Relaxed structures from a DFT study of interstitial H near the interface of HfO2 on Ge(001)

They can include metastable forms and reference structures, such as a clean host or a free molecule. Learned potentials proposed many of the starting structures, and made any amorphous part.

A periodic cell (Ge88H5Hf37O86, net moment 1 μB), relaxed in r2SCAN:
216
Lattice="11.3521 0 0 0 11.3521 0 -0.0988 -0.4446 27.7928" pbc="T T T"
Ge 11.056 8.859 0.383
Ge 0.406 2.497 0.474
Ge 8.187 5.548 0.513
Ge 5.882 7.978 0.488
Ge 8.73 0.049 0.643
Ge 2.703 0.074 0.588
Ge 5.145 3.26 0.651
Ge 3.343 5.035 0.661
Ge 9.84 7.078 1.636
Ge 7.086 9.832 1.698
Ge 4.227 1.406 1.93
Ge 1.497 4.126 1.948
Ge 4.23 6.924 1.946
Ge 1.296 9.933 1.918
Ge 10.1 1.444 2.03
Ge 6.959 4.13 2.031
Ge 11.304 5.656 3.12
Ge 2.764 8.442 3.224
Ge 8.494 8.449 3.221
Ge 5.674 11.247 3.194
Ge 8.517 2.783 3.342
Ge 2.804 2.703 3.448
Ge 5.66 5.623 3.46
Ge 0.011 11.293 3.473
Ge 1.371 6.998 4.649
Ge 4.211 9.866 4.643
Ge 7.091 1.287 4.679
Ge 9.925 4.287 4.675
Ge 9.878 9.83 4.738
Ge 4.231 4.16 4.804
Ge 7.096 7.086 4.757
Ge 1.412 1.344 4.885
Ge 8.473 -0.09 6.141
Ge 5.688 2.719 6.135
Ge 11.313 2.852 6.142
Ge 2.785 5.605 6.131
Ge 11.325 8.401 6.107
Ge 5.605 8.471 6.111
Ge 8.512 5.654 6.154
Ge 2.861 11.245 6.191
Ge 9.882 1.403 7.51
Ge 7.087 4.182 7.538
Ge 4.199 7.027 7.549
Ge 1.394 9.805 7.542
Ge 7.021 9.871 7.534
Ge 4.279 1.332 7.594
Ge 1.4 4.221 7.597
Ge 9.935 7.034 7.599
Ge -0.019 -0.031 8.854
Ge 5.636 5.586 8.948
Ge 8.447 8.469 8.925
Ge 5.677 -0.085 9.016
Ge 2.843 2.773 8.978
Ge 8.499 2.797 8.988
Ge -0.014 5.614 9.037
Ge 2.778 8.405 9.013
Ge 9.741 10.088 10.215
Ge 1.398 1.31 10.325
Ge 7.082 7.007 10.343
Ge 7.081 1.378 10.403
Ge 4.247 4.187 10.443
Ge 9.965 4.157 10.435
Ge 4.233 9.817 10.376
Ge 1.409 6.977 10.508
H 10.646 9.153 11.298
Ge 2.799 -0.108 11.742
Ge 8.529 0.056 11.847
Ge 0.032 2.663 11.817
Ge 5.669 2.751 11.821
Ge 8.566 5.664 11.771
Ge 5.627 8.362 11.762
Ge 2.765 5.523 11.891
Ge 0.266 8.184 12.303
Ge 7.296 4.064 13.127
Ge 7.078 9.879 13.053
Ge 4.169 1.325 13.173
Ge 4.205 6.944 13.244
Ge 1.326 4.107 13.32
Ge 10.051 1.289 13.397
Ge 1.587 9.914 13.422
Ge 9.924 6.887 13.49
Ge 5.918 5.613 14.301
Ge 5.561 -0.191 14.443
Ge 9.097 3.202 14.615
Ge 10.81 4.959 14.626
Ge 8.211 8.337 14.556
Ge 2.631 2.511 14.681
O 6.774 7.206 14.699
Ge 3.283 8.724 14.668
Ge 0.277 0.049 14.919
O 4.499 9.964 15.289
H 6.369 0.515 15.548
O 1.47 1.329 15.53
O 5.854 5.175 16.016
O 3.532 2.828 16.125
H 11.269 5.173 16.058
O 2.626 8.453 16.248
O 8.672 2.951 16.323
O 7.979 8.799 16.255
O 10.872 10.781 16.348
O 2.999 5.621 16.357
O 8.463 5.905 16.669
Hf 6.569 7.093 16.859
O 0.025 7.902 17.005
O 4.953 8.03 17.239
O 4.318 0.527 17.344
Hf 1.833 6.898 17.431
O 8.073 0.471 17.494
O 5.761 3.006 17.509
Hf 7.474 4.155 17.472
O 2.073 10.635 17.535
Hf 3.969 4.384 17.551
Hf 4.019 9.79 17.581
Hf 2.415 1.296 17.72
O 0.252 5.639 17.926
Hf 6.2 1.085 17.969
Hf 0.242 9.697 18.047
O 2.184 3.32 18.107
Hf 9.816 6.695 18.191
Hf 8.161 9.801 18.159
O 6.095 10.261 18.202
O 5.826 5.592 18.363
Hf 9.718 1.533 18.506
O 7.595 7.684 18.526
O 0.483 1.192 18.575
O 9.85 8.6 18.812
O 2.795 5.665 18.894
O 1.861 8.32 18.903
O 9.845 10.881 18.86
O 8.015 2.686 18.979
O 10.441 3.464 18.961
O 8.307 5.231 18.968
Hf 0.887 4.259 19.293
O 3.943 9.883 19.593
O 2.87 1.115 19.754
O 5.746 0.954 19.868
O 4.234 3.747 19.865
Hf 6.764 6.421 19.933
O 0.581 10.206 20.067
O 7.739 10.159 20.134
O 10.218 6.13 20.174
Hf 9.048 4.005 20.467
O 5.947 8.146 20.511
O 10.062 1.373 20.606
Hf 5.74 10.227 20.593
Hf 0.985 0.851 20.661
O 1.244 2.87 20.827
Hf 3.393 5.424 20.85
Hf 2.409 9.095 20.762
Hf 4.421 2.075 20.895
O 1.235 5.441 21.01
Hf 9.564 10.4 20.968
O 7.838 5.423 21.336
O 3.336 7.349 21.335
O 5.356 5.769 21.477
O 10.446 3.917 21.911
Hf 10.973 6.747 21.931
O 9.537 8.576 21.9
O 2.013 10.841 21.994
O 8.05 3.005 22.056
O 0.894 8.32 22.143
O 4.167 9.541 22.054
O 5.426 0.32 22.225
O 10.901 -0.129 22.368
O 8.36 0.14 22.351
Hf 5.156 7.753 22.404
O 3.21 1.749 22.478
O 5.336 3.14 22.492
O 3.037 4.393 22.539
Hf 1.01 3.891 22.627
Hf 9.668 1.842 22.738
O 6.743 9.222 22.712
Hf 6.765 4.49 22.769
Hf 3.646 -0.121 23.3
O 0.352 2.053 23.392
O 9.533 6.441 23.351
O 6.768 6.698 23.376
O 0.634 5.724 23.522
Hf 0.598 9.881 23.456
Hf 8.378 8.206 23.638
Hf 6.806 -0.178 23.737
Hf 3.86 3.203 23.975
O 4.596 7.486 24.331
O 2.431 9.883 24.314
O 9.556 3.408 24.421
O 10.323 9.066 24.435
O 9.257 0.983 24.603
O 5.005 10.428 24.623
O 6.694 1.639 24.734
O 1.871 3.694 24.667
O 7.389 4.536 24.73
O 4.894 4.727 24.773
O 3.113 1.398 24.922
O 7.963 9.883 24.887
O 0.279 -0.132 25.134
Hf 9.382 5.386 25.061
Hf 1.137 1.726 25.238
Hf 6.083 6.308 25.292
Hf 1.453 5.738 25.436
O 8.13 7 25.464
Hf 8.237 2.463 25.617
Hf 3.682 8.881 25.556
Hf 9.703 10.642 25.579
O 2.18 7.536 25.683
O 11.006 5.747 26.164
O 11.185 2.485 26.642
O 5.239 7.823 26.645
O 8.634 4.126 26.947
O 2.609 4.962 26.903
H 0.272 8.072 26.853
O 8.485 0.613 26.974
H 5.519 2.424 27.03
O 3.392 9.956 27.239
O 1.569 0.899 27.572
O 6.694 6.065 27.603
O 9.837 9.798 27.57

A periodic cell (Ge88H5Hf37O86, net moment 1 μB), relaxed in r2SCAN:
216
Lattice="11.3521 0 0 0 11.3521 0 -0.0988 -0.4446 27.7928" pbc="T T T"
Ge 11.131 8.7 0.441
Ge 0.329 2.394 0.473
Ge 8.145 5.486 0.532
Ge 5.858 7.918 0.494
Ge 2.637 0.012 0.628
Ge 5.109 3.185 0.614
Ge 3.284 4.94 0.605
Ge 8.823 11.209 0.698
Ge 9.844 6.972 1.662
Ge 7.088 9.742 1.709
Ge 4.21 1.34 1.915
Ge 1.458 4.041 1.924
Ge 4.189 6.842 1.906
Ge 6.922 4.04 2.017
Ge 1.31 9.835 1.978
Ge 10.09 1.35 2.078
Ge 11.302 5.561 3.147
Ge 8.509 8.372 3.22
Ge 5.678 11.195 3.184
Ge 8.492 2.708 3.346
Ge 2.794 8.365 3.26
Ge 2.787 2.635 3.428
Ge 5.638 5.56 3.429
Ge 0.023 11.208 3.502
Ge 7.08 1.226 4.692
Ge 9.924 4.186 4.696
Ge 1.369 6.934 4.653
Ge 7.115 7.009 4.724
Ge 4.26 9.803 4.665
Ge 4.216 4.1 4.777
Ge 9.871 9.767 4.751
Ge 1.436 1.257 4.877
Ge 5.683 2.681 6.124
Ge 11.326 2.728 6.14
Ge 2.795 5.553 6.112
Ge 8.522 5.601 6.147
Ge -0.017 8.355 6.109
Ge 5.705 8.428 6.112
Ge 2.89 11.193 6.199
Ge 8.484 11.216 6.151
Ge 1.416 4.126 7.535
Ge 7.096 4.14 7.524
Ge 4.264 6.984 7.473
Ge 1.404 9.768 7.538
Ge 4.304 1.293 7.599
Ge 9.899 1.309 7.559
Ge 9.94 7 7.596
Ge 7.099 9.831 7.594
Ge -0.004 -0.129 8.945
Ge -0.002 5.513 8.928
Ge 5.658 5.57 8.922
Ge 2.876 8.377 8.901
Ge 5.715 -0.104 9.026
Ge 2.87 2.754 8.967
Ge 8.513 2.769 8.975
Ge 8.55 8.458 9.03
Ge 1.586 6.798 10.215
Ge 1.41 1.322 10.306
Ge 7.067 7.015 10.328
Ge 4.237 9.806 10.349
Ge 7.119 1.371 10.419
Ge 4.282 4.181 10.423
Ge 9.959 4.166 10.408
Ge 9.922 9.941 10.508
H 0.725 7.806 11.25
Ge 2.827 -0.075 11.697
Ge 8.55 5.698 11.736
Ge 0.032 2.692 11.777
Ge 5.712 2.767 11.814
Ge 2.808 5.529 11.848
Ge 5.638 8.396 11.761
Ge 8.586 0.086 11.899
Ge 11.14 8.788 12.289
Ge 4.159 1.378 13.125
Ge 7.276 4.147 13.132
Ge 7.049 9.958 13.061
Ge 1.324 4.153 13.245
Ge 4.167 7.022 13.236
Ge 10.087 1.399 13.434
Ge 9.845 7.035 13.412
Ge 1.536 10.09 13.399
Ge 5.869 5.692 14.306
Ge 5.511 -0.121 14.437
Ge 10.844 5.126 14.516
Ge 8.16 8.407 14.539
Ge 2.7 2.65 14.63
Ge 9.121 3.349 14.581
O 6.709 7.299 14.726
Ge 3.191 8.808 14.658
Ge 0.42 0.283 14.939
O 4.404 10.061 15.273
H 6.302 0.565 15.562
O 1.629 1.512 15.639
O 3.87 3.275 15.714
H -0.037 5.367 15.938
O 5.864 5.279 16.035
O 8.701 3.084 16.283
O 3.024 5.812 16.275
O 2.566 8.551 16.251
O 8.024 8.886 16.255
O 11.02 10.887 16.304
O 8.47 6.011 16.661
Hf 6.596 7.178 16.868
O -0.036 7.982 17.044
O 4.978 8.141 17.23
O 4.322 0.672 17.437
Hf 4.052 4.521 17.366
Hf 1.847 6.966 17.423
O 8.065 0.6 17.533
O 5.789 3.107 17.518
Hf 7.504 4.235 17.451
Hf 4.076 9.884 17.616
O 2.116 10.68 17.588
O 2.332 3.342 17.906
O 0.281 5.688 17.881
Hf 2.393 1.293 17.964
Hf 0.291 9.786 17.983
Hf 6.213 1.22 18.077
Hf 8.129 9.921 18.124
Hf 9.847 6.78 18.181
O 6.14 10.379 18.178
O 5.834 5.704 18.361
O 7.652 7.793 18.526
Hf 9.716 1.607 18.589
O 0.476 1.309 18.669
O 9.907 10.911 18.697
O 2.846 5.671 18.814
O 10.465 3.551 18.917
O 8.307 5.317 18.946
O 1.917 8.387 18.883
O 8.015 2.78 18.978
O 9.953 8.643 19.041
Hf 0.989 4.248 19.148
O 4.037 9.941 19.633
O 2.831 1.102 19.93
Hf 6.789 6.516 19.932
O 5.786 0.984 19.985
O 4.226 3.717 19.976
O 0.596 10.303 20.03
O 10.234 6.153 20.089
O 7.868 10.237 20.162
Hf 9.122 4.153 20.436
O 5.985 8.228 20.544
O 10.027 1.492 20.653
O 1.197 2.93 20.744
Hf 2.438 9.146 20.734
Hf 9.807 9.959 20.719
Hf 5.833 10.293 20.745
Hf 3.402 5.431 20.806
Hf 0.872 0.922 20.887
O 1.297 5.425 20.883
Hf 4.417 2.074 21.029
O 7.871 5.541 21.32
O 3.337 7.387 21.274
O 5.365 5.804 21.444
O 10.474 4.374 21.923
Hf 10.887 6.626 21.93
O 9.402 8.353 21.854
O 8.088 3.127 21.99
O 0.784 8.302 21.966
O 4.131 9.584 22.072
O 1.912 10.844 22.078
O 10.716 10.972 22.269
O 5.316 0.365 22.367
Hf 5.097 7.786 22.399
O 3.112 1.783 22.53
Hf 0.984 3.941 22.524
O 8.076 0.325 22.559
O 3.024 4.456 22.563
Hf 9.421 1.705 22.7
O 5.307 3.153 22.656
Hf 6.763 4.543 22.706
O 6.672 9.291 22.742
O 0.282 1.937 23.041
Hf 3.537 -0.124 23.386
O 9.503 6.403 23.438
O 6.703 6.753 23.353
Hf 0.569 9.736 23.402
O 0.757 5.825 23.465
Hf 8.317 8.157 23.661
Hf 6.686 -0.199 23.921
Hf 3.721 3.256 24.032
O 2.42 9.663 24.225
O 4.53 7.471 24.317
O 9.498 3.359 24.426
O 10.305 8.928 24.4
O 1.639 3.628 24.57
O 7.258 4.647 24.637
O 9.617 0.912 24.677
O 4.877 10.458 24.742
O 2.846 1.356 24.919
O 7.993 9.874 24.906
O 6.963 1.527 25.001
Hf 0.853 1.665 25.028
O 4.694 4.732 24.959
O 0.374 -0.321 25.086
Hf 9.237 5.343 25.094
Hf 5.994 6.285 25.277
Hf 1.374 5.681 25.415
O 8.043 7.017 25.483
Hf 3.599 8.803 25.607
Hf 9.787 10.478 25.601
Hf 8.57 2.247 25.828
O 2.152 7.433 25.824
O 10.926 5.678 26.116
O 10.979 2.285 26.632
O 5.207 7.792 26.656
O 8.576 4.081 26.934
O 2.453 4.731 26.859
H 0.397 7.917 26.938
O 8.639 0.422 27.027
H 5.497 2.335 27.007
O 3.293 9.909 27.248
O 1.445 0.775 27.631
O 6.672 6.014 27.613
O 9.915 9.622 27.6

A periodic cell (Ge88H5Hf37O86, net moment 1 μB), relaxed in r2SCAN:
216
Lattice="11.3521 0 0 0 11.3521 0 -0.0988 -0.4446 27.7928" pbc="T T T"
Ge 11.074 8.848 0.4
Ge 0.412 2.492 0.479
Ge 8.194 5.543 0.522
Ge 5.888 7.975 0.493
Ge 8.748 0.034 0.646
Ge 2.711 0.072 0.597
Ge 5.154 3.258 0.66
Ge 3.35 5.034 0.661
Ge 9.848 7.069 1.653
Ge 7.1 9.826 1.7
Ge 4.237 1.403 1.94
Ge 1.502 4.128 1.949
Ge 1.311 9.931 1.936
Ge 10.11 1.431 2.033
Ge 6.967 4.127 2.043
Ge 4.234 6.923 1.951
Ge 11.313 5.646 3.141
Ge 2.778 8.438 3.246
Ge 8.502 8.446 3.232
Ge 5.694 11.243 3.196
Ge 8.523 2.763 3.342
Ge 2.808 2.706 3.449
Ge 5.662 5.623 3.466
Ge 0.019 11.289 3.486
Ge 7.102 1.277 4.695
Ge 9.937 4.246 4.68
Ge 1.37 7.003 4.668
Ge 4.252 9.858 4.652
Ge 4.234 4.159 4.809
Ge 7.11 7.073 4.763
Ge 9.889 9.823 4.751
Ge 1.432 1.337 4.891
Ge 5.692 2.717 6.141
Ge 2.786 5.605 6.138
Ge 8.525 5.622 6.138
Ge 11.325 8.407 6.14
Ge 5.637 8.462 6.14
Ge 8.486 -0.099 6.162
Ge -0.023 2.826 6.17
Ge 2.893 11.238 6.182
Ge 9.876 1.395 7.549
Ge 7.084 4.184 7.538
Ge 1.409 9.843 7.54
Ge 4.283 1.338 7.601
Ge 1.401 4.228 7.61
Ge 4.193 7.033 7.556
Ge 9.903 7.014 7.59
Ge 7.035 9.88 7.577
Ge 0.003 -0.012 8.898
Ge 5.624 5.582 8.945
Ge 5.677 -0.073 9.037
Ge 2.846 2.779 8.989
Ge 8.493 2.806 8.999
Ge -0.016 5.629 9.041
Ge 2.766 8.413 9.014
Ge 8.429 8.428 8.957
H 11.207 8.576 9.317
Ge 10.253 9.549 10.176
Ge 1.407 1.337 10.349
Ge 7.159 1.319 10.419
Ge 4.268 4.171 10.446
Ge 9.969 4.164 10.437
Ge 7.048 6.992 10.351
Ge 4.227 9.819 10.38
Ge 1.386 7.005 10.518
Ge 2.797 -0.097 11.751
Ge 8.656 -0.031 11.839
Ge 0.026 2.675 11.837
Ge 5.719 2.72 11.842
Ge 8.543 5.664 11.764
Ge 5.625 8.375 11.775
Ge 2.773 5.525 11.888
Ge 0.055 8.406 12.089
Ge 7.078 9.914 13.04
Ge 7.286 4.089 13.149
Ge 4.162 1.347 13.166
Ge 4.188 6.962 13.243
Ge 1.33 4.127 13.315
Ge 10.023 1.328 13.423
Ge 9.89 6.979 13.408
Ge 1.493 9.944 13.38
Ge 5.885 5.63 14.316
Ge 5.522 -0.191 14.435
Ge 9.114 3.285 14.63
Ge 10.83 5.072 14.579
Ge 8.17 8.36 14.551
Ge 3.198 8.728 14.642
Ge 2.629 2.539 14.692
O 6.754 7.21 14.717
Ge 0.26 0.102 14.926
O 4.424 9.968 15.244
O 1.49 1.345 15.549
H 6.342 0.468 15.56
O 5.834 5.184 16.029
H 11.277 5.312 16.009
O 3.561 2.856 16.112
O 2.589 8.457 16.239
O 8.714 2.99 16.336
O 7.973 8.805 16.26
O 2.989 5.632 16.357
O 10.876 10.804 16.355
O 8.452 5.914 16.678
Hf 6.563 7.1 16.869
O 0.004 7.909 17.02
O 4.936 8.036 17.225
O 4.31 0.527 17.331
Hf 1.821 6.9 17.435
O 8.067 0.486 17.492
O 5.771 3.01 17.512
Hf 7.481 4.163 17.484
Hf 3.976 4.399 17.545
O 2.067 10.638 17.543
Hf 4.006 9.791 17.573
Hf 2.411 1.298 17.73
O 0.245 5.643 17.931
Hf 6.189 1.084 17.961
Hf 0.234 9.708 18.049
O 2.189 3.325 18.096
Hf 9.811 6.71 18.199
Hf 8.156 9.811 18.16
O 6.09 10.262 18.194
O 5.825 5.602 18.374
Hf 9.719 1.546 18.508
O 7.592 7.694 18.532
O 0.484 1.202 18.582
O 9.843 8.614 18.834
O 2.794 5.67 18.893
O 1.859 8.325 18.903
O 9.841 10.893 18.857
O 8.023 2.699 18.988
O 10.445 3.472 18.971
O 8.307 5.242 18.978
Hf 0.894 4.26 19.29
O 3.942 9.884 19.586
O 2.871 1.117 19.758
O 5.741 0.958 19.861
O 4.234 3.752 19.864
Hf 6.767 6.427 19.943
O 0.578 10.214 20.068
O 7.735 10.172 20.135
O 10.216 6.141 20.181
Hf 9.052 4.014 20.475
O 5.949 8.153 20.516
O 10.069 1.376 20.611
Hf 5.735 10.231 20.588
Hf 0.981 0.856 20.673
O 1.249 2.876 20.826
Hf 3.395 5.43 20.849
Hf 2.409 9.098 20.76
Hf 4.421 2.081 20.894
O 1.237 5.445 21.009
Hf 9.567 10.397 20.965
O 7.837 5.426 21.347
O 3.338 7.354 21.336
O 5.357 5.775 21.483
O 10.45 3.927 21.918
Hf 10.977 6.749 21.935
O 9.537 8.577 21.904
O 4.171 9.546 22.049
O 2.016 10.843 21.995
O 8.056 3.009 22.064
O 0.896 8.323 22.14
O 5.431 0.322 22.224
O 10.903 -0.134 22.368
O 8.366 0.141 22.357
Hf 5.158 7.757 22.409
O 3.213 1.75 22.478
O 5.341 3.138 22.492
O 3.041 4.395 22.537
Hf 1.014 3.896 22.627
Hf 9.67 1.841 22.741
O 6.747 9.221 22.72
Hf 6.765 4.491 22.779
Hf 3.651 -0.12 23.301
O 0.359 2.05 23.384
O 9.54 6.442 23.358
O 6.772 6.701 23.381
O 0.646 5.73 23.524
Hf 0.604 9.88 23.457
Hf 8.383 8.206 23.643
Hf 6.811 -0.18 23.737
Hf 3.862 3.204 23.972
O 4.599 7.488 24.335
O 2.44 9.877 24.311
O 9.566 3.409 24.428
O 10.333 9.062 24.438
O 9.28 0.982 24.61
O 5.009 10.431 24.625
O 6.715 1.636 24.738
O 1.873 3.694 24.665
O 7.398 4.539 24.738
O 4.907 4.728 24.758
O 3.115 1.399 24.922
O 7.973 9.887 24.89
O 0.292 -0.136 25.136
Hf 9.386 5.387 25.067
Hf 1.139 1.726 25.234
Hf 6.091 6.31 25.295
Hf 1.46 5.739 25.438
O 8.135 7.002 25.47
Hf 8.255 2.456 25.626
Hf 3.687 8.882 25.561
Hf 9.716 10.637 25.584
O 2.186 7.537 25.692
O 11.015 5.742 26.168
O 11.189 2.476 26.645
O 5.246 7.822 26.649
O 2.628 4.957 26.895
H 0.297 8.057 26.875
O 8.501 0.602 26.98
H 5.532 2.421 27.04
O 8.643 4.122 26.957
O 3.397 9.956 27.244
O 1.577 0.896 27.582
O 6.701 6.061 27.61
O 9.856 9.785 27.575

A periodic cell (Ge88H5Hf37O86, charge +1), relaxed in r2SCAN:
216
Lattice="11.3521 0 0 0 11.3521 0 -0.0988 -0.4446 27.7928" pbc="T T T"
Ge 11.074 8.828 0.407
Ge 0.414 2.466 0.462
Ge 8.188 5.526 0.522
Ge 5.887 7.955 0.493
Ge 2.704 0.066 0.597
Ge 5.168 3.234 0.646
Ge 3.352 5.005 0.614
Ge 8.751 0.015 0.668
Ge 9.855 7.042 1.655
Ge 7.103 9.802 1.71
Ge 4.25 1.382 1.93
Ge 1.513 4.105 1.927
Ge 4.233 6.89 1.933
Ge 1.325 9.907 1.93
Ge 10.126 1.419 2.039
Ge 6.979 4.098 2.037
Ge 11.332 5.617 3.139
Ge 2.797 8.417 3.238
Ge 8.521 8.422 3.232
Ge 5.7 11.226 3.205
Ge 2.828 2.688 3.437
Ge 8.543 2.754 3.352
Ge 5.679 5.599 3.451
Ge 0.041 11.265 3.48
Ge 7.129 1.256 4.695
Ge 9.964 4.228 4.704
Ge 1.398 6.976 4.655
Ge 4.264 9.834 4.665
Ge 9.916 9.799 4.746
Ge 4.263 4.132 4.797
Ge 7.132 7.047 4.755
Ge 1.459 1.308 4.88
Ge 5.724 2.698 6.136
Ge 2.828 5.586 6.118
Ge 0.012 8.38 6.126
Ge 5.68 8.443 6.133
Ge 0.006 2.776 6.172
Ge 8.553 5.622 6.159
Ge 2.905 11.218 6.202
Ge 8.524 11.229 6.154
Ge 7.129 4.155 7.544
Ge 4.251 7.003 7.537
Ge 4.337 1.302 7.603
Ge 9.942 1.314 7.57
Ge 1.46 4.181 7.568
Ge 9.969 7.005 7.611
Ge 1.44 9.784 7.563
Ge 7.112 9.832 7.571
Ge 5.678 5.579 8.946
Ge 0.029 -0.134 8.97
Ge 5.753 -0.117 9.019
Ge 2.896 2.755 8.968
Ge 8.547 2.757 8.979
Ge 0.054 5.57 8.989
Ge 2.85 8.379 8.999
Ge 8.538 8.446 9.007
Ge 1.491 1.285 10.332
Ge 7.188 1.311 10.417
Ge 10.02 4.135 10.387
Ge 4.311 4.169 10.428
Ge 1.456 6.95 10.449
Ge 7.098 6.994 10.37
Ge 4.305 9.793 10.377
Ge 9.992 9.815 10.472
Ge 2.938 -0.1 11.743
Ge 8.596 5.619 11.722
Ge 0.067 2.646 11.782
Ge 5.746 2.712 11.803
Ge 5.712 8.428 11.83
Ge 8.665 -0.002 11.903
Ge 2.8 5.491 11.885
Ge 0.051 8.338 11.896
H 0.159 11.092 12.347
Ge 7.404 3.99 13.094
Ge 1.194 10.179 13.089
Ge 4.236 1.359 13.176
Ge 4.299 6.9 13.209
Ge 7.098 9.984 13.156
Ge 1.342 4.079 13.277
Ge 9.959 6.957 13.309
Ge 10.128 1.354 13.465
Ge 6.061 5.558 14.223
Ge 5.545 -0.107 14.544
Ge 10.876 5.083 14.535
Ge 8.301 8.379 14.495
Ge 9.191 3.272 14.647
O 6.944 7.145 14.634
Ge 2.712 2.579 14.659
Ge 0.364 0.172 15.057
O 4.409 10.176 15.312
Ge 3.712 7.438 15.514
H 6.382 0.706 15.584
O 1.64 1.404 15.666
O 3.786 3.345 15.768
H 0.007 5.407 15.934
O 5.971 5.197 15.979
O 8.098 8.755 16.248
O 3.114 5.943 16.334
O 2.522 8.461 16.317
O 8.751 2.995 16.366
O 10.897 10.918 16.469
O 8.505 5.907 16.693
O 4.974 7.987 16.678
Hf 6.775 7.061 16.775
O 11.238 7.935 17.08
O 4.207 0.656 17.346
Hf 3.973 9.911 17.308
O 8.046 0.509 17.529
O 5.755 3.041 17.53
Hf 7.499 4.131 17.475
Hf 4.059 4.377 17.516
Hf 1.631 6.968 17.572
O 2.016 10.591 17.569
Hf 6.135 1.078 17.919
Hf 2.287 1.215 17.921
O 2.273 3.287 17.897
O 0.156 5.631 17.999
O 6.031 10.254 17.991
Hf 0.136 9.753 18.134
Hf 8.113 9.844 18.152
O 5.741 5.679 18.309
Hf 9.759 6.74 18.272
O 7.532 7.728 18.517
Hf 9.666 1.581 18.558
O 0.408 1.334 18.659
O 2.728 5.612 18.811
O 9.774 8.659 18.915
O 9.791 10.928 18.942
O 7.979 2.725 19.019
O 10.383 3.521 18.994
O 8.219 5.266 18.974
O 1.603 8.255 19.043
Hf 0.921 4.13 19.187
O 3.897 9.768 19.437
O 5.649 0.92 19.806
O 4.188 3.739 19.81
O 2.809 1.057 19.88
Hf 6.674 6.431 19.925
O 0.659 10.349 20.05
O 7.6 10.199 20.094
O 10.078 6.183 20.226
Hf 9.007 4.081 20.5
O 5.89 8.157 20.504
Hf 5.591 10.222 20.539
O 10.027 1.419 20.688
O 1.239 2.896 20.786
Hf 3.313 5.446 20.799
Hf 2.372 9.154 20.751
Hf 0.874 0.877 20.907
Hf 4.383 2.074 20.898
O 1.163 5.413 20.907
Hf 9.408 10.402 21.026
O 7.737 5.446 21.343
O 3.27 7.362 21.304
O 5.275 5.781 21.457
O 10.395 3.993 21.944
Hf 10.927 6.755 21.939
O 9.439 8.581 21.921
O 4.113 9.563 21.999
O 8.004 3.049 22.073
O 0.832 8.338 22.091
O 1.95 10.839 22.088
O 5.352 0.323 22.205
O 10.83 -0.229 22.368
O 8.279 0.171 22.363
Hf 5.092 7.749 22.404
O 3.147 1.759 22.471
O 5.284 3.12 22.486
O 2.997 4.408 22.485
Hf 0.963 3.928 22.572
O 6.68 9.199 22.741
Hf 9.575 1.879 22.764
Hf 6.684 4.503 22.793
O 0.344 1.992 23.217
Hf 3.591 -0.11 23.334
O 9.508 6.432 23.372
O 6.71 6.693 23.374
O 0.673 5.778 23.476
Hf 0.563 9.82 23.483
Hf 6.728 -0.212 23.74
Hf 8.321 8.185 23.661
Hf 3.783 3.217 23.942
O 4.545 7.48 24.326
O 2.417 9.822 24.313
O 9.541 3.386 24.431
O 10.294 9.015 24.463
O 9.326 0.972 24.624
O 1.775 3.676 24.594
O 4.959 10.435 24.626
O 6.746 1.598 24.743
O 7.356 4.542 24.731
O 4.873 4.728 24.679
O 3.035 1.394 24.903
O 7.944 9.898 24.877
O 0.273 -0.168 25.117
Hf 9.324 5.368 25.077
Hf 1.054 1.71 25.168
Hf 6.049 6.298 25.297
Hf 1.429 5.722 25.42
O 8.08 7 25.465
Hf 3.642 8.849 25.588
Hf 9.692 10.604 25.595
Hf 8.269 2.395 25.672
O 2.15 7.511 25.736
O 10.986 5.711 26.133
O 11.161 2.435 26.624
O 5.224 7.798 26.647
O 2.635 4.88 26.825
O 8.63 4.112 26.94
H 0.271 8.038 26.871
O 8.498 0.582 26.988
H 5.558 2.399 27.028
O 3.39 9.951 27.241
O 1.563 0.869 27.561
O 6.692 6.039 27.599
O 9.848 9.767 27.58
